First-principles data

1. underdense amorphous InGaZnO4 of density 5.24 g/cm³, O atom (bonded to 2 In and 1 Ga at 1.83 to 2.10 Å), pristine, quenched model 8: HSE06 on r2SCAN geometries (remark: such values missed their lab check; a learned potential made the glass) nuclear quadrupole coupling constant C_Q of ¹⁷O 5.68 MHz
2. amorphous Ga2O3, O atom (bonded to 3 Ga; 2.63 Å from the defect) at an O vacancy holding one H (charge -1; as H on metal; the missing O was bonded to 3 Ga; nearest metals Ga at 1.7 Å, Ga at 1.9 Å, Ga at 2.2 Å, Ga at 2.7 Å and Ga at 3.2 Å): r2SCAN meta-GGA (remark: such values missed their lab check; a learned potential made the glass; metals trap two of the electrons, and in HSE06 such forms are almost never as stable as charge +1) nuclear quadrupole coupling constant C_Q of ¹⁷O 6.73 MHz, η (EFG) 0.43
3. amorphous In-Ga oxide (In:Ga = 1:1), O atom (bonded to 1 In and 2 Ga at 1.85 to 2.14 Å), defect-free, quenched sample 3: LAK on r2SCAN geometries (remark: such values missed their lab check; a learned potential made the glass) nuclear quadrupole coupling constant C_Q of ¹⁷O 5.38 MHz
4. a-In-Zn-O (cation ratio In:Zn = 1:3), O atom (bonded to 1 In and 3 Zn at 1.95 to 2.25 Å), pristine, quenched model 2: r2SCAN with semicore states (remark: such values missed their lab check; a learned potential made the glass) nuclear quadrupole coupling constant C_Q of ¹⁷O -1.28 MHz
5. amorphous indium gallium zinc oxide with an atomic ratio of In:Ga:Zn = 4:2:3, O atom (bonded to 2 In and 1 Zn; to 2 In and 2 Zn without the defect; 3.56 Å from the defect) at an O vacancy holding two H (charge +2; as one H on metal and a hydroxyl; the missing O was bonded to 3 In and 1 Zn; nearest metals In at 2.0 Å, Zn at 2.1 Å, In at 2.3 Å, In at 2.7 Å and Ga at 3.1 Å): HSE06 on r2SCAN geometries (remark: such values missed their lab check; a learned potential made the glass) nuclear quadrupole coupling constant C_Q of ¹⁷O 6.12 MHz
6. amorphous In-Ga-Zn oxide (In:Ga:Zn = 1:4:1), O atom (bonded to 3 Ga; 2.60 Å from the defect) at interstitial H (charge -1; as H on metal; nearest metals Ga at 1.5 Å, Zn at 1.7 Å, Ga at 2.9 Å, Ga at 3.3 Å and Ga at 3.4 Å): LAK on r2SCAN geometries (remark: such values missed their lab check; a learned potential made the glass; usually not the lowest form at this charge) nuclear quadrupole coupling constant C_Q of ¹⁷O 5.54 MHz
7. a-In-Ga-O (cation ratio In:Ga = 3:1), O atom (bonded to 2 In and 1 Ga; 3.28 Å from the defect) at an O vacancy (charge 0; the missing O was bonded to 4 In; nearest metals In at 1.8 Å, In at 2.2 Å, In at 2.3 Å, In at 2.4 Å and Ga at 3.6 Å): HSE06 on r2SCAN geometries (remark: such values missed their lab check; a learned potential made the glass) nuclear quadrupole coupling constant C_Q of ¹⁷O 4.68 MHz
8. amorphous indium gallium zinc oxide with an atomic ratio of In:Ga:Zn = 10:1:1, O atom (bonded to 2 In and 1 Zn; 2.99 Å from the defect) at interstitial H (charge -1; as H on metal; nearest metals In at 1.8 Å, In at 1.9 Å, Ga at 3.1 Å, Ga at 3.3 Å and In at 3.3 Å): LAK on r2SCAN geometries (remark: such values missed their lab check; a learned potential made the glass; usually not the lowest form at this charge; includes a lasting rearrangement of the glass) nuclear quadrupole coupling constant C_Q of ¹⁷O 4.92 MHz
9. amorphous indium gallium zinc oxide with an atomic ratio of In:Ga:Zn = 2:2:1, O atom (bonded to 2 In and 2 Ga at 1.92 to 2.28 Å), pristine, quenched model 4: r2SCAN meta-GGA (remark: such values missed their lab check; a learned potential made the glass; the sign means little, as η is near 1) nuclear quadrupole coupling constant C_Q of ¹⁷O 2.43 MHz, η (EFG) 0.97
10. amorphous indium gallium zinc oxide with an atomic ratio of In:Ga:Zn = 1:1:2, O atom (bonded to 3 In at 2.04 to 2.09 Å), pristine, quenched model 5: HSE06 on r2SCAN geometries (remark: such values missed their lab check; a learned potential made the glass) nuclear quadrupole coupling constant C_Q of ¹⁷O 6.39 MHz
11. amorphous indium gallium zinc oxide with an atomic ratio of In:Ga:Zn = 1:3:6, O atom (bonded to 1 In, 1 Ga and 2 Zn; 3.71 Å from the defect) at interstitial H (charge +1; as a hydroxyl; nearest metals Zn at 2.4 Å, Zn at 2.5 Å, Zn at 2.7 Å, Ga at 2.9 Å and In at 2.9 Å): LAK on r2SCAN geometries (remark: such values missed their lab check; a learned potential made the glass) nuclear quadrupole coupling constant C_Q of ¹⁷O 2.36 MHz
12. amorphous indium gallium zinc oxide with an atomic ratio of In:Ga:Zn = 2:1:1, O atom (bonded to 1 In, 1 Ga and 1 Zn; 2.04 Å from the defect) at interstitial H (charge -1; as a hydroxyl; nearest metals In at 2.5 Å, In at 2.7 Å, Zn at 2.7 Å, In at 2.8 Å and Ga at 3.0 Å): LAK on r2SCAN geometries (remark: such values missed their lab check; a learned potential made the glass; metals trap two of the electrons, and in HSE06 such forms are almost never as stable as charge +1; includes a lasting rearrangement of the glass) nuclear quadrupole coupling constant C_Q of ¹⁷O 3.77 MHz
13. a-Ga-Zn-O (cation ratio Ga:Zn = 1:1), O atom (neighbours Ga at 1.85 Å (which has 4 O), Ga at 1.87 Å (4 O), Zn at 2.00 Å (3 O), Zn at 2.43 Å (4 O); 3.48 Å from the defect) at an O vacancy (charge 0; the missing O was bonded to 2 Ga and 1 Zn; nearest metals Ga at 1.4 Å, Zn at 1.8 Å, Ga at 2.1 Å, Ga at 3.3 Å and Zn at 3.3 Å): LAK on r2SCAN geometries (remark: such values missed their lab check; a learned potential made the glass; the sign means little, as η is near 1) nuclear quadrupole coupling constant C_Q of ¹⁷O 3.18 MHz, η (EFG) 0.89
14. amorphous In-Ga-Zn oxide (In:Ga:Zn = 3:1:2), O atom (bonded to 3 In and 1 Zn at 1.94 to 2.27 Å), defect-free, quenched sample 2: HSE06 on r2SCAN geometries (remark: such values missed their lab check; a learned potential made the glass) nuclear quadrupole coupling constant C_Q of ¹⁷O -3.29 MHz
15. amorphous indium gallium zinc oxide with an atomic ratio of In:Ga:Zn = 1:3:2, O atom (bonded to 2 Ga and 1 Zn; 2.88 Å from the defect) at an O vacancy holding one H (charge +1; as H on metal; the missing O was bonded to 3 Ga; nearest metals Ga at 1.7 Å, Ga at 2.0 Å, Ga at 2.2 Å, Ga at 3.5 Å and Ga at 3.5 Å): r2SCAN meta-GGA (remark: such values missed their lab check; a learned potential made the glass) nuclear quadrupole coupling constant C_Q of ¹⁷O 4.94 MHz, η (EFG) 0.67
16. amorphous indium gallium zinc oxide with an atomic ratio of In:Ga:Zn = 5:1:6, O atom (bonded to 1 In and 3 Zn; 3.07 Å from the defect) at interstitial H (charge +1; as a hydroxyl; nearest metals Zn at 2.2 Å, Zn at 2.5 Å, In at 2.6 Å, In at 2.7 Å and Ga at 2.9 Å): HSE06 on r2SCAN geometries (remark: such values missed their lab check; a learned potential made the glass) nuclear quadrupole coupling constant C_Q of ¹⁷O 3.66 MHz
17. amorphous indium gallium zinc oxide with an atomic ratio of In:Ga:Zn = 2:1:2, O atom (bonded to 1 In, 2 Ga and 1 Zn at 1.89 to 2.46 Å), pristine, quenched model 4: r2SCAN with semicore states (remark: such values missed their lab check; a learned potential made the glass) nuclear quadrupole coupling constant C_Q of ¹⁷O 3.73 MHz
18. amorphous indium gallium zinc oxide with an atomic ratio of In:Ga:Zn = 1:1:4, O atom (bonded to 1 In, 1 Ga and 2 Zn; 3.19 Å from the defect) at interstitial H (charge -1; as H on metal; nearest metals Zn at 1.7 Å, Zn at 1.7 Å, In at 2.8 Å, Ga at 3.0 Å and Zn at 3.4 Å): r2SCAN meta-GGA (remark: such values missed their lab check; a learned potential made the glass; usually not the lowest form at this charge) nuclear quadrupole coupling constant C_Q of ¹⁷O 3.14 MHz, η (EFG) 0.24